| Formula | Symmetry | Functional | V/N [Å³ per atom] |
|---|---|---|---|
| Y$_{6}$C$_{2}$I$_{7}$ | No. 12 | r2SCAN+rVV10 | 29.3 |
| AlNaFr<sub>2</sub>Sb<sub>2</sub> | Ibam | r2SCAN+rVV10 | 37.5 |
| RbTa$_{3}$O$_{6}$(TeO$_{3}$)$_{2}$ | No. 57 | r2SCAN | 14.5 |
| La$_{2}$InSn$_{8}$ | No. 123 | r2SCAN | 28.9 |
| Pd3PtAu12 | P4/mmm | r2SCAN | 16.8 |
| CaPt$_{2}$GaGe | No. 129 | r2SCAN | 18.7 |
| RaTeSe$_{2}$ | No. 6 | r2SCAN+rVV10 | 32.9 |
| MoSe$_{4}$Br | No. 2 | r2SCAN+rVV10 | 25.4 |
| NiPtZn | C2/m | r2SCAN | 13.0 |
| NaAgPo | No. 129 | r2SCAN+rVV10 | 26.7 |
| Ta$_{2}$RuB$_{2}$ | No. 128 | r2SCAN | 11.8 |
| Pt9Sn2Sb | P4/mmm | r2SCAN | 16.4 |
| Ba$_{2}$V$_{5}$O$_{8}$(PO$_{4}$)$_{4}$ | No. 8 | r2SCAN+U | 14.2 |
| Sr$_{2}$PdPtIn$_{4}$ | No. 38 | r2SCAN | 24.6 |
| Nd$_{5}$Mn$_{2}$O$_{12}$ | No. 12 | r2SCAN+U | 14.1 |
| Na$_{3}$Mg$_{2}$NpO$_{6}$ | No. 12 | r2SCAN | 11.8 |
| YFe$_{6}$Al$_{6}$ | No. 71 | r2SCAN | 14.2 |
| YRhAu$_{2}$ | No. 139 | r2SCAN | 18.2 |
| WRu$_{3}$Si$_{2}$ | No. 123 | r2SCAN | 13.1 |
| Y4Fe2InGe4 | C2/m | r2SCAN | 20.4 |
| SrMgCu$_{2}$Zn$_{2}$ | No. 164 | r2SCAN | 19.4 |
| Ta$_{4}$W$_{3}$Pt | No. 47 | r2SCAN | 16.8 |
| MgFe$_{4}$(PO$_{4}$)$_{4}$ | No. 6 | r2SCAN+U | 11.5 |
| RbSrPdF6 | Imma | r2SCAN | 17.4 |
| Ba$_{4}$GaSi$_{3}$ | No. 25 | r2SCAN | 32.7 |
| Pd$_{5}$AuGe | No. 123 | r2SCAN | 15.9 |
| Ce2Hf2O5Se2 | I4/mmm | r2SCAN | 18.3 |
| KCaF3 | Pm-3m | r2SCAN | 17.2 |
| Rb5As2Br2 | Cmce | r2SCAN+rVV10 | 37.3 |
| BaAu$_{11}$Zn | No. 12 | r2SCAN | 19.4 |
| K$_{3}$WCl$_{2}$F$_{6}$ | No. 164 | r2SCAN+U | 20.0 |
| Y$_{6}$ScIn | No. 123 | r2SCAN | 30.2 |